Q: What does HSEsol give for Al₂SSe₂ (Cm)?
A: The calculated electronic band gap is 3.2 eV.

Q: What does PET-OMat-S (machine-learned potential) give for the (11-20) surface of Sc4Au2CuGa (R-3m) (7.0 Å film)?
A: The surface energy σ is 1.1 J/m^2.

Q: What does r2SCAN meta-GGA give for Ni substituting for Pd in Pt5Pd3 (R-3m) (1 in 12) (remark: doubtful)?
A: The net magnetic moment of the simulation cell (spin only) is 9.76 μ_B.

Q: What does DFT (PBEsol) give for a (0 0 1) slab of AlSiP₃ (Pnma) (t_film = 9.1 Å)?
A: The conduction band minimum below the vacuum level is 4.9 eV.

Task: estimate the WC result for the (11-20) surface of Cd2Zn2S3Te (R3m) (6.1 Å film).
Answer: VBM depth below vacuum 5.7 eV

Q: What does r²SCAN+rVV10+SOC give for a (0 1 0) slab of IrGaAl₄ (I4₁/amd) (t_film = 4.2 Å)?
A: The electronic density of states near the Fermi level (within about 0.2 eV) is 0.438 states/eV per atom.

Task: estimate the HSE06 hybrid DFT result for the (11-20) surface of CoPdNi2 (R3m) (3.8 Å film) (remark: doubtful: it includes the strain energy of another functional's geometry).
Answer: surface energy σ 1.4 J/m^2

Q: What does HSE06 hybrid DFT give for a (112̄0) slab of tungsten diboride (WB₂) (R3̄m) (t_film = 7.5 Å)?
A: The electronic density of states near the Fermi level (within about 0.2 eV) is 0.359 states/eV per atom.

Q: What does HSEsol give for a (1 0 0) slab of LaScPt₂Zn (I4̄m2) (t_film = 8.1 Å) (remark: doubtful: it includes the strain energy of another functional's geometry)?
A: The surface energy σ is 1.3 J/m^2.

Q: What does r²SCAN+SOC give for neutral Ba_Ag (site 2 of 3) in Ba₂Ag₄Sn₃Bi (P4̄m2) (30-atom supercell, elemental reference states) (remark: doubtful: it includes the strain energy of another functional's geometry)?
A: The E_f is 0.9 eV.

Q: What does B3LYP give for Sb6STe8 (Cm)?
A: The calculated largest Eg near the Fermi energy is 1.077 eV and the calculated gap between the highest occupied and lowest unoccupied levels is 1.077 eV.

Q: What does PET-OMat-S (machine-learned potential) give for Na_V in VIr₃ (Pm3̄m) (1/8 substitution)?
A: The ΔE_sub is 3.1 eV.

Q: What does r2SCAN meta-GGA give for Hf₂NbGe (P4/mmm)?
A: The electronic density of states near the Fermi level (within about 0.4 eV) is 0.694 states/eV per atom.

Q: What does DFT (PBEsol) give for the (100) surface of SrLaNiO4 (I4mm) (3.8 Å film)?
A: The electronic density of states near the Fermi level (within about 0.2 eV) is 0.373 states/eV per atom and the maximum local spin moment is 0.636 μ_B.

Task: estimate the DFT (PBEsol) result for Pb₅SSe₂Te₂ (Immm).
Answer: calculated Eg (direct) 0.189 eV

Task: estimate the N12 result for a neutral Sb vacancy in FrNa2SbS4 (I-42m) (32-atom cell).
Answer: net magnetic moment of the simulation cell (spin only) 1 μ_B and maximum local spin moment 0.145 μ_B

Q: What does PET-OMAD-S (machine-learned potential) give for MgHg₃SeTe₃ (R3m)?
A: The C44 is 8.83 GPa, the Poisson's ratio (Voigt–Reuss–Hill average) is 0.384, the longitudinal sound velocity vl (polycrystalline) is 2.833 km s⁻¹, the polycrystalline transverse sound velocity is 1.229 km s⁻¹ and the Debye temperature from elastic wave velocities is 129.1 K.

Q: What does N12 give for Ca₂CdAsBi (Cmc2₁) (remark: doubtful: the gap is so narrow that the bands may be crossed or inverted)?
A: The calculated Eg (direct) is 0.042 eV.

Task: estimate the r²SCAN+D3(BJ) result for a (0 0 1) slab of TiPdSi (Pnma) (t_film = 7.4 Å).
Answer: surface energy σ 2.8 J/m^2

Q: What does HSE03 give for a (112̄0) slab of MgSn₄Te₅ (R3̄m) (t_film = 4.4 Å) (remark: doubtful: it includes the strain energy of another functional's geometry)?
A: The surface energy σ is 0.1 J/m^2.

Q: What does GAM give for Pt₅In₂Ga (Pbam)?
A: The heat of formation is -0.6 eV atom⁻¹.

Task: estimate the SOGGA result for YScN2 (Pmm2).
Answer: calculated gap between the highest occupied and lowest unoccupied levels 0.036 eV

Q: What does DFT (PBEsol) give for Sn₂GeTe₃Se (Cm)?
A: The calculated electronic band gap is 0.0 eV.

Task: estimate the HSE12s result for a neutral Ga vacancy (9-fold site) in Sr2IrGa2 (C2/m) (30-atom cell).
Answer: electronic density of states near the Fermi level (within about 0.4 eV) 0.566 states/eV per atom